First-principles data

According to r2SCAN+rVV10, the reaction O-Sn(NMe2)3* + H2 → O-SnH(NMe2)2* + HNMe2 (co-reactant's ligand exchange; following O-H* + Sn(NMe2)4 → O-Sn(NMe2)3* + HNMe2; the grafted Sn is bonded to one O of the surface) on α-cristobalite SiO2(101) with 4.9 single silanols per nm² (1.63 nm² cell) has a theoretical thin-slab band gap including surface states before the reaction of 3.48 eV, a theoretical band gap of the thin slab at the transition state (surface states included) of 3.78 eV and a theoretical thin-slab band gap including surface states after the reaction and removal of any gaseous product of 4.38 eV. According to HSE06-D3(BJ)//r2SCAN+rVV10, the reaction AsH2* + H* → AsH* + H2(g) (elimination from an adsorbed fragment; the group's H leaves with the other site's H) at two bonded surface atoms (Ge-AsH2 and Ge-H) on Si(110) slab with the remaining surface sites capped by H atoms (in-plane supercell area of 1.25 nm²) (remark: its k-points omit Γ, so the gap may be too wide) has a theoretical thin-slab band gap including surface states before the reaction of 2.47 eV, a highest occupied level of the slab relative to the vacuum level before the reaction of -5.54 eV, a pre-reaction slab LUMO (vs. vacuum) of -3.07 eV and a theoretical band gap of the thin slab at the transition state (surface states included) of 1.50 eV. At the r2SCAN+rVV10 level, the etch step (*Ge)(*GeH)Ge(OH)2 + H2O(g) + H2O(g) → (*Ge)Ge(OH)3 + *GeH2 + H2O(g) (H2O breaking the Ge-Ge chain bond, with a second H2O as the proton's relay; once the site has reacted with 1 H2O) on Ge(110), with one H on each top Ge atom (1.36 nm² cell) (remark: its k-points omit Γ, so the gap may be too wide) shows a theoretical band gap of the thin slab before the reaction step, including surface states of 2.02 eV and a theoretical thin-slab band gap including surface states after the reaction step and removal of any gaseous product of 1.56 eV. According to HSE06-D3(BJ)//r2SCAN+rVV10, the etch step (*Si)(*SiF)2SiF + Cl(g) → (*Si)(*SiF)SiClF + *SiF• (Cl• breaking the Si-Si chain bond) on Si(110) surface with each topmost Si atom bonded to one F atom (simulation cell of 1.25 nm²) (remark: its k-points omit Γ, so the gap may be too wide) has a theoretical band gap of the thin slab before the reaction step, including surface states of 2.43 eV, a highest occupied level of the slab relative to the vacuum level before reaction of -7.38 eV and an E_LUMO (slab, before reaction, vs. vacuum) of -4.95 eV. According to HSE06-D3(BJ)//r2SCAN+rVV10, the etch step (*N)2(*NH)GaBr → the surface without it + GaBr(g) (GaBr leaving; once the site has reacted with 1 HBr) on unpassivated GaN(10-10) surface (simulation cell of 0.99 nm²) (remark: it's only for a move to another site; the saddle covers only part of the step; the saddle may be that of another motion) has a theoretical thin-slab band gap including surface states at the transition state of 2.52 eV. At the HSE06-D3(BJ)//r2SCAN+rVV10 level, the etch step *AlF + *O + HCl(g) → *AlF-Cl + *O-H (HCl splitting its H-Cl bond) on fluorinated α-Al2O3(1-102) with 8.2 terminal F and 8.2 μ-F per nm² (at a site with one Al that starts bonded to O at 1.83, O at 1.85, O at 1.88, O at 1.94, O at 2.00 and F at 1.93 Å, 1.22 nm² cell) (remark: the surface is metastable, as it has a lower form) shows a theoretical band gap of the thin slab before the reaction step, including surface states of 7.52 eV, a highest occupied level of the slab relative to the vacuum level before reaction of -12.47 eV and an E_LUMO (slab, before reaction, vs. vacuum) of -4.95 eV. According to HSE06-D3(BJ)//r2SCAN+rVV10, the etch step (*N)SiF3 + HCl(g) → *NH + SiClF3(g) (HCl breaking the last Si-N back bond; once the site has reacted with 2 HF) on F/NH-terminated β-Si3N4(0001) (6.0 F/nm², 6.0 NH/nm²) (simulation cell of 1.50 nm²) (remark: one edge is a state of the slab's back) has a theoretical band gap of the thin slab before the reaction step, including surface states of 4.99 eV, a highest occupied level of the slab relative to the vacuum level before reaction of -7.04 eV, an E_LUMO (slab, before reaction, vs. vacuum) of -2.06 eV, a theoretical thin-slab band gap including surface states after the reaction step and removal of any gaseous product of 5.03 eV, a highest occupied energy level of the slab relative to vacuum after the reaction step and removal of any gaseous product of -6.73 eV and a lowest unoccupied energy level of the slab relative to vacuum after the reaction step and removal of any gaseous product of -1.70 eV. At the r2SCAN+rVV10 level, the reaction O-H* + TiCl4 → O-TiCl3* + HCl (first ligand exchange) on (001) surface of monoclinic HfO2, hydroxylated with 7.6 bridging OH per nm² (in-plane supercell area of 1.06 nm²) shows a theoretical thin-slab band gap including surface states before the reaction of 4.80 eV and a theoretical thin-slab band gap including surface states after the reaction and removal of any gaseous product of 3.54 eV.